Simulation summary

KNaBaH4 (space group I4mm) by the Bethe-Salpeter equation (on r2SCAN's bands) → binding energy of the lowest singlet exciton by the Bethe-Salpeter equation 0.786 eV, height of the lowest singlet exciton above the lowest triplet 393.9 meV
Na4O(O2) (space group No. 10) by the Bethe-Salpeter equation (on r2SCAN's bands) → binding energy of the lowest singlet exciton by the Bethe-Salpeter equation 1.812 eV, height of the first bright exciton above the lowest singlet 650 meV, total oscillator strength of the first bright exciton 0.89 per nm³, best-polarised oscillator strength of the first bright exciton 2.7 per nm³, height of the lowest singlet exciton above the lowest triplet 1084.6 meV
Rb2PdC2 (space group No. 164) by the Bethe-Salpeter equation (on r2SCAN's bands) → binding energy of the lowest singlet exciton by the Bethe-Salpeter equation 0.463 eV, height of the first bright exciton above the lowest singlet 55 meV, separation of the lowest singlet from the first that isn't dark 0.000 meV, total oscillator strength of the first bright exciton 4.49 per nm³, best-polarised oscillator strength of the first bright exciton 13.5 per nm³, height of the lowest singlet exciton above the lowest triplet 151.6 meV
CsCaH3 (space group P63/mmc) by the Bethe-Salpeter equation (on r2SCAN's bands) → binding energy of the lowest singlet exciton by the Bethe-Salpeter equation 1.346 eV, height of the first bright exciton above the lowest singlet 90 meV, total oscillator strength of the first bright exciton 4.34 per nm³, best-polarised oscillator strength of the first bright exciton 6.5 per nm³, height of the lowest singlet exciton above the lowest triplet 381.6 meV
KGe3TaO9 (space group P-6c2), gap: G0W0 by the Bethe-Salpeter equation (on r2SCAN's bands) → binding energy of the lowest singlet exciton by the Bethe-Salpeter equation 1.339 eV, height of the first bright exciton above the lowest singlet 13 meV, separation of the lowest singlet from the first that isn't dark 13 meV, total oscillator strength of the first bright exciton 0.46 per nm³, best-polarised oscillator strength of the first bright exciton 1.4 per nm³, height of the lowest singlet exciton above the lowest triplet 294.1 meV
InSbO3 (space group R-3) by the Bethe-Salpeter equation (on r2SCAN's bands) → binding energy of the lowest singlet exciton by the Bethe-Salpeter equation 0.728 eV, height of the first bright exciton above the lowest singlet 0.000 meV, separation of the lowest singlet from the first that isn't dark 0.000 meV, total oscillator strength of the first bright exciton 3.19 per nm³, best-polarised oscillator strength of the first bright exciton 4.8 per nm³, height of the lowest singlet exciton above the lowest triplet 445.0 meV
KLiBr2 (space group Cmcm) by the Bethe-Salpeter equation (on r2SCAN's bands) → binding energy of the lowest singlet exciton by the Bethe-Salpeter equation 0.885 eV, height of the first bright exciton above the lowest singlet 0.000 meV, separation of the lowest singlet from the first that isn't dark 0.000 meV, total oscillator strength of the first bright exciton 2.65 per nm³, best-polarised oscillator strength of the first bright exciton 8.0 per nm³, height of the lowest singlet exciton above the lowest triplet 173.3 meV
SiHCl (space group No. 62) by the Bethe-Salpeter equation (on r2SCAN's bands) → binding energy of the lowest singlet exciton by the Bethe-Salpeter equation 1.007 eV, height of the first bright exciton above the lowest singlet 0.000 meV, total oscillator strength of the first bright exciton 2.61 per nm³, best-polarised oscillator strength of the first bright exciton 7.8 per nm³, height of the lowest singlet exciton above the lowest triplet 259.4 meV
sodium azide (space group No. 166) by the Bethe-Salpeter equation (on r2SCAN's bands) → binding energy of the lowest singlet exciton by the Bethe-Salpeter equation 4.047 eV, height of the first bright exciton above the lowest singlet 3162 meV, height of the lowest singlet exciton above the lowest triplet 1020.8 meV
Li3NHBr (space group R3m) by the Bethe-Salpeter equation (on r2SCAN's bands) → binding energy of the lowest singlet exciton by the Bethe-Salpeter equation 0.449 eV, height of the first bright exciton above the lowest singlet 15 meV, total oscillator strength of the first bright exciton 2.79 per nm³, best-polarised oscillator strength of the first bright exciton 4.2 per nm³
scandium oxyiodide (space group No. 59) by the Bethe-Salpeter equation (on r2SCAN's bands) → binding energy of the lowest singlet exciton by the Bethe-Salpeter equation 0.372 eV, height of the first bright exciton above the lowest singlet 210 meV, total oscillator strength of the first bright exciton 2.90 per nm³, best-polarised oscillator strength of the first bright exciton 8.7 per nm³, height of the lowest singlet exciton above the lowest triplet 17.9 meV
ordered Sn0.5Ge0.5F2 (space group No. 5) by the Bethe-Salpeter equation (on r2SCAN's bands) → binding energy of the lowest singlet exciton by the Bethe-Salpeter equation 0.777 eV, height of the first bright exciton above the lowest singlet 0.000 meV, separation of the lowest singlet from the first that isn't dark 0.000 meV, total oscillator strength of the first bright exciton 4.42 per nm³, best-polarised oscillator strength of the first bright exciton 13.3 per nm³, height of the lowest singlet exciton above the lowest triplet 1097.5 meV
GaOF (space group Pmn21) by the Bethe-Salpeter equation (on r2SCAN's bands) → binding energy of the lowest singlet exciton by the Bethe-Salpeter equation 0.403 eV, height of the first bright exciton above the lowest singlet 0.000 meV, total oscillator strength of the first bright exciton 0.21 per nm³, best-polarised oscillator strength of the first bright exciton 0.6 per nm³
H3SI (space group No. 186) by the Bethe-Salpeter equation (on r2SCAN's bands) → binding energy of the lowest singlet exciton by the Bethe-Salpeter equation 0.890 eV, height of the first bright exciton above the lowest singlet 0.000 meV, total oscillator strength of the first bright exciton 22.07 per nm³, best-polarised oscillator strength of the first bright exciton 33.1 per nm³, height of the lowest singlet exciton above the lowest triplet 335.5 meV
Ba2HfSbO6 (space group No. 160), gap: G0W0 by the Bethe-Salpeter equation (on r2SCAN's bands) → binding energy of the lowest singlet exciton by the Bethe-Salpeter equation 0.497 eV, height of the first bright exciton above the lowest singlet 0.000 meV, separation of the lowest singlet from the first that isn't dark 0.000 meV, total oscillator strength of the first bright exciton 1.72 per nm³, best-polarised oscillator strength of the first bright exciton 2.6 per nm³, height of the lowest singlet exciton above the lowest triplet 244.1 meV
cesium hydrosulfide (space group No. 129) by the Bethe-Salpeter equation (on r2SCAN's bands) → binding energy of the lowest singlet exciton by the Bethe-Salpeter equation 0.840 eV, height of the first bright exciton above the lowest singlet 660 meV, height of the lowest singlet exciton above the lowest triplet 487.6 meV
AlVO4 (space group Pc) by the Bethe-Salpeter equation (on r2SCAN's bands) → binding energy of the lowest singlet exciton by the Bethe-Salpeter equation 0.338 eV, height of the lowest singlet exciton above the lowest triplet 14.3 meV
CsYSCl2 (space group No. 123) by the Bethe-Salpeter equation (on r2SCAN's bands) → binding energy of the lowest singlet exciton by the Bethe-Salpeter equation 0.479 eV, height of the lowest singlet exciton above the lowest triplet 153.3 meV
calcium cyanamide (space group No. 166) by the Bethe-Salpeter equation (on r2SCAN's bands) → binding energy of the lowest singlet exciton by the Bethe-Salpeter equation 1.541 eV, height of the first bright exciton above the lowest singlet 201 meV, total oscillator strength of the first bright exciton 0.24 per nm³, best-polarised oscillator strength of the first bright exciton 0.4 per nm³, height of the lowest singlet exciton above the lowest triplet 565.7 meV
YOS (space group I4/mmm) by the Bethe-Salpeter equation (on r2SCAN's bands) → binding energy of the lowest singlet exciton by the Bethe-Salpeter equation 0.456 eV, height of the lowest singlet exciton above the lowest triplet 511.5 meV
K2H(NH2) (space group No. 8) by the Bethe-Salpeter equation (on r2SCAN's bands) → binding energy of the lowest singlet exciton by the Bethe-Salpeter equation 1.066 eV, height of the first bright exciton above the lowest singlet 0.000 meV, total oscillator strength of the first bright exciton 1.59 per nm³, best-polarised oscillator strength of the first bright exciton 4.8 per nm³, height of the lowest singlet exciton above the lowest triplet 393.8 meV
Rb2NaBiF6 (space group Fm-3m) by the Bethe-Salpeter equation (on r2SCAN's bands) → binding energy of the lowest singlet exciton by the Bethe-Salpeter equation 2.115 eV, height of the first bright exciton above the lowest singlet 0.000 meV, total oscillator strength of the first bright exciton 4.51 per nm³, height of the lowest singlet exciton above the lowest triplet 1108.7 meV
NaBaTeCl (space group No. 129) by the Bethe-Salpeter equation (on r2SCAN's bands) → binding energy of the lowest singlet exciton by the Bethe-Salpeter equation 0.401 eV, height of the first bright exciton above the lowest singlet 173 meV, height of the lowest singlet exciton above the lowest triplet 94.7 meV
cesium peroxide (space group No. 71) by the Bethe-Salpeter equation (on r2SCAN's bands) → binding energy of the lowest singlet exciton by the Bethe-Salpeter equation 0.865 eV, height of the first bright exciton above the lowest singlet 0.000 meV, total oscillator strength of the first bright exciton 0.18 per nm³, best-polarised oscillator strength of the first bright exciton 0.5 per nm³, height of the lowest singlet exciton above the lowest triplet 704.9 meV
AgCdVO4 (space group No. 63) by the Bethe-Salpeter equation (on r2SCAN's bands) → binding energy of the lowest singlet exciton by the Bethe-Salpeter equation 0.791 eV, height of the first bright exciton above the lowest singlet 118 meV, total oscillator strength of the first bright exciton 0.76 per nm³, best-polarised oscillator strength of the first bright exciton 2.3 per nm³, height of the lowest singlet exciton above the lowest triplet 89.3 meV
magnesium molybdate (space group No. 63), gap: G0W0 by the Bethe-Salpeter equation (on r2SCAN's bands) → binding energy of the lowest singlet exciton by the Bethe-Salpeter equation 2.036 eV, separation of the lowest singlet from the first that isn't dark 2 meV, height of the lowest singlet exciton above the lowest triplet 514.5 meV
Na6Ba2CdO6 (space group No. 162) by the Bethe-Salpeter equation (on r2SCAN's bands) → binding energy of the lowest singlet exciton by the Bethe-Salpeter equation 0.403 eV, height of the first bright exciton above the lowest singlet 207 meV, separation of the lowest singlet from the first that isn't dark 207 meV, height of the lowest singlet exciton above the lowest triplet 52.1 meV
Li6Mg5In4Cl20 (space group No. 12) by the Bethe-Salpeter equation (on r2SCAN's bands) → binding energy of the lowest singlet exciton by the Bethe-Salpeter equation 0.735 eV, height of the first bright exciton above the lowest singlet 0.000 meV, separation of the lowest singlet from the first that isn't dark 0.000 meV, total oscillator strength of the first bright exciton 2.04 per nm³, best-polarised oscillator strength of the first bright exciton 6.1 per nm³, height of the lowest singlet exciton above the lowest triplet 743.9 meV
gallium arsenate (space group No. 82), gap: G0W0 by the Bethe-Salpeter equation (on r2SCAN's bands) → binding energy of the lowest singlet exciton by the Bethe-Salpeter equation 1.373 eV, height of the first bright exciton above the lowest singlet 469 meV, separation of the lowest singlet from the first that isn't dark 0.000 meV, total oscillator strength of the first bright exciton 3.15 per nm³, best-polarised oscillator strength of the first bright exciton 9.5 per nm³, height of the lowest singlet exciton above the lowest triplet 444.6 meV
K4H3(OH) (space group No. 160) by the Bethe-Salpeter equation (on r2SCAN's bands) → binding energy of the lowest singlet exciton by the Bethe-Salpeter equation 1.055 eV, height of the first bright exciton above the lowest singlet 0.000 meV, total oscillator strength of the first bright exciton 4.04 per nm³, best-polarised oscillator strength of the first bright exciton 6.1 per nm³, height of the lowest singlet exciton above the lowest triplet 472.4 meV
Cs2O (space group P-3m1) by the Bethe-Salpeter equation (on r2SCAN's bands) → binding energy of the lowest singlet exciton by the Bethe-Salpeter equation 0.362 eV, height of the first bright exciton above the lowest singlet 0.000 meV, total oscillator strength of the first bright exciton 0.66 per nm³, height of the lowest singlet exciton above the lowest triplet 12.1 meV
CaAgVO4 (space group No. 63) by the Bethe-Salpeter equation (on r2SCAN's bands) → binding energy of the lowest singlet exciton by the Bethe-Salpeter equation 0.984 eV, height of the first bright exciton above the lowest singlet 174 meV, total oscillator strength of the first bright exciton 0.71 per nm³, best-polarised oscillator strength of the first bright exciton 2.1 per nm³, height of the lowest singlet exciton above the lowest triplet 95.8 meV